Computed values

Crystal  Symmetry  System  Method  Remark  Mean electron mass [m_e]  experiment
HfSnSi₂O₈  Pm  +1% (001) biaxial strain  AM05  -  0.43  -
CdHg₅Te₆  C2  +3% (001) biaxial strain  GLLB-SC  -  0.34  -
GeSe2  P3221  -  LDA  -  0.49  -
TiSiO₄ (titanium orthosilicate)  F4̄3m  -  PBEsol+U  doubtful  5.96  -
ordered In₀.₂₅Ga₀.₃₇₅Al₀.₃₇₅N  Pm  -1% (100) biaxial strain  LDA  -  0.20  -
cubic perovskite potassium germanium iodide  -  -  r2SCAN+D3(BJ)  -  0.07  -
ScPb₂TaO₆  Pmm2  +2% (001) biaxial strain  PBEsol  -  0.31  -
BiCl₃ (bismuth chloride)  P6₃/m  -  r2SCAN+D3(BJ)  -  0.78  -
PbF₂ (lead(II) fluoride)  Fm3̄m  pressurized to 2.5 GPa  GLLB-SC  -  0.74  -
SiO₂ (silica)  P1  +1% (001) biaxial strain  LDA  -  1.96  SiO2 (amorphous): electron mass 0.5 m_e (film, tunnelling effective mass, thermally grown thin oxide, Fowler-Nordheim tunnelling)
NaAlTe₂  I4/mcm  ε_[100] = +1.5%, uniaxial  PBEsol  -  0.28  -
ZrWO₅  Pm  -1% (001) biaxial strain  rev-vdW-DF2  -  0.77  -
cubic calcium titanate  Pm3̄m  -  rev-vdW-DF2  -  0.54  -
LiInS2  P3m1  -  PBE  -  0.19  -
Ga5AlP6  C222  -  PBEsol  doubtful  0.32  -
baddeleyite-type hafnia  -  +5.4% shear deformation between [001] and [010]  optB88-vdW  -  1.57  -
LiBiO2  R-3m  -  PBEsol  -  0.37  -
KLaHfTiO₆  F4̄3m  pressurized to 4 GPa  r2SCAN  doubtful  0.65  -
BaZrS3  P63/mmc  -  rSCAN  doubtful: the gap is so narrow that the bands may be inverted  0.17  -
Ga4Al4As7Sb  Pm  -1% uniaxial strain along [001]  PBEsol  -  0.06  -
CaPbHfTiO₆  Pm  pressurized to 3 GPa  PBEsol  doubtful: the cells may differ in a second way, such as a distortion that only some of them made, so their differences needn't come from the stated change  1.31  -
ordered Mg₀.₅Zn₀.₅O  Pmn2₁  -  PBEsol  -  0.26  -
ScInAl2N4  Ama2  -  PBEsol  -  0.25  -
InGa7Te8  P3m1  -  PBE+D3(BJ)  doubtful: the gap is so narrow that the bands may be inverted  0.32  -